Calculated properties

- a-InGaZnO4 obtained at a quenching rate of 270 K ps⁻¹, O atom (bonded to 1 Ga and 3 Zn; 2.76 Å from the defect) at interstitial H (charge -1; as H on metal; nearest metals Zn at 1.6 Å, In at 1.9 Å, Zn at 2.9 Å, In at 3.1 Å and Ga at 3.2 Å): HSE06 on r²SCAN geometries (remark: such values missed their lab check; a learned potential made the glass; usually not the lowest form at this charge) quadrupole coupling C_Q of ¹⁷O 3.33 MHz